Calculated properties

[r2SCAN meta-GGA] ScNiZn (Pnma): net magnetization = 0.00 Bohr magnetons per atom
[HSEsol] Tl24Hg7CdBr40 (I-4m2): calculated band-gap energy = 2.69 eV
[r2SCAN meta-GGA] Ti2Ga3 (P4/m), (121) surface: DFT-r2SCAN adsorption energy of atomic fluorine = -2.175 eV
[r²SCAN+rVV10] tetragonal GeS2 (I-42d), V_Ge^{0} center, under germanium-rich conditions: ΔEf = 3.36 eV
[PBEsol against the same mixture relaxed again] Zr3Si (P4_2/n), compare: mixture: PBEsol energy relative to the mixture of competing phases = 20 meV atom⁻¹
[BEEF-vdW, on RPBE's structures] TaBe3 (R-3m), (0001) surface: BEEF-vdW oxygen adsorption energy E_ads = -2.34 eV
[HSE06 hybrid DFT] HfTeO5 (C2/c): calculated band-gap energy = 3.96 eV
[r²SCAN, with faces that a learned potential relaxed and DFT didn't] Co8Pt (I4/mmm): formation energy of a 5 nm nanoparticle from MLIP-relaxed slabs (no DFT relaxation) = 0.211 eV per atom
[r²SCAN+rVV10] Sr8As5Te (I-4): K0 = 41 GPa
[HSE06 with spin-orbit coupling where it matters, over all directions] CdCN2 (R-3m): electron band mass = 0.68 mₑ
[r2SCAN meta-GGA] Hf4Se (I-42d), (100) surface: E_vac − EF = 3.21 eV
[r2SCAN meta-GGA] Zr2Nb2Pt (I4/mmm): E_f = -0.48 eV per atom